PBEsol ΔSCF on r2SCAN+rVV10 geometries gives a surface W atom (bonded to 10 W, and to W of the adsorbate; level with the adsorbate-free surface's top heavy atom) beside the adsorbed product of the step WF5* → WF4* + F* (earlier: WF6 dissociates at its bond to F) on clean (110) surface of tungsten (surface coverage 0.88 nm⁻²) (remark: its lab check passed, but had no case like this; the product may have lower forms) a core-level W 4f7/2 binding energy (from the Fermi level, calibrated to one measured line) of 31.05 eV and a core-level W 4f7/2 binding-energy shift (relative to the substrate's own line) of -0.34 eV.